formula & system & functional & remark & result \\
\hline
R3m InGaZnO4 with 25% of the In atoms replaced by Ti (3.1×10²¹ cm⁻³) & non-SOC calculation, crystal with distinct Ga and Zn layers, ordered array of charge-neutral dopants, undoped lattice constants from r2SCAN & r2SCAN & not checked against measurements; dopant states pin the Fermi level, so the carrier count is an estimate & magnetic moment per dopant atom 0.80 Bohr magnetons; Ti magnetic moment 0.71 Bohr magnetons; spin moment on the atoms adjacent to Ti -0.04 Bohr magnetons \\
4H-SiC (P63mc) doped with nitrogen to 3.0×10²¹ cm⁻³ (6.25% of the silicon sites) & dopants: neutral and periodic, site: quasi-cubic, neighbors: 4 C, lattice: undoped r2SCAN, site symmetry: m, SOC: off & r2SCAN & not checked against measurements; another form is close in energy, and other methods may prefer it & magnetic moment per dopant atom 1 Bohr magnetons; N magnetic moment 0.34 Bohr magnetons; spin moment on the atoms adjacent to N 0.21 Bohr magnetons \\